First-principles data

r²SCAN+rVV10 predicts that CsSb (space group P21/c) has a shear modulus of 5 GPa and a Young's modulus of 12 GPa.

DFT (r2SCAN) predicts that chalcopyrite BeCN<sub>2</sub> has a shear modulus of 308 GPa and a Young's modulus of 706 GPa.

r²SCAN+rVV10 gives KBiTc2O6 (space group Pmn21) a shear modulus of 72 GPa and a Young's modulus of 187 GPa.

r²SCAN+U gives triclinic Cr1 Fe5 Li6 Ni3 O15 (space group P-1, #2) a shear modulus of 93 GPa and a Young's modulus of 231 GPa.

DFT (r2SCAN) gives orthorhombic Cs2 Ni1 O3 (space group Pbcm, #57) a shear modulus of 7 GPa and a Young's modulus of 16 GPa.

r²SCAN+rVV10 gives triclinic MgCO<sub>3</sub>·5H<sub>2</sub>O (space group P-1, #2) a shear modulus of 18 GPa and a Young's modulus of 47 GPa.

r²SCAN+U gives tetragonal Cu1 Ga1 Mn1 O4 Zn1 (space group I-4, #82) a shear modulus of 30 GPa and a Young's modulus of 83 GPa.

r²SCAN+U gives trigonal Ba4 Li1 Mn1 O12 Te1 W1 (space group P3m1, #156) a shear modulus of 56 GPa and a Young's modulus of 142 GPa.

r²SCAN+U predicts that monoclinic O9 V3 Zr1 (space group Cc, #9) has a shear modulus of 24 GPa and a Young's modulus of 59 GPa.

DFT (r2SCAN) predicts that NaInGe (space group P4/nmm) has a shear modulus of 13 GPa and a Young's modulus of 35 GPa.

DFT (r2SCAN) gives tetragonal O2 Sn1 Th2 (space group I4/mmm, #139) a shear modulus of 45.1 GPa and a Young's modulus of 119 GPa.

DFT (r2SCAN) predicts that tetragonal Al1 Cd2 Cu1 Se4 (space group I-42m, #121) has a shear modulus of 21 GPa and a Young's modulus of 56 GPa.

DFT (r2SCAN) predicts that BaCa2MnPHF4 (space group R-3m) has a shear modulus of 31 GPa and a Young's modulus of 81 GPa.

DFT (r2SCAN) gives ZrNb3Fe8 (space group P3m1) a shear modulus of 89 GPa and a Young's modulus of 226 GPa.

DFT (r2SCAN) predicts that cubic N2 Pt1 (space group Pa-3, #205) has a shear modulus of 205 GPa and a Young's modulus of 506 GPa.

DFT (r2SCAN) predicts that AlO(NO3) (space group P61) has a shear modulus of 17 GPa and a Young's modulus of 41 GPa.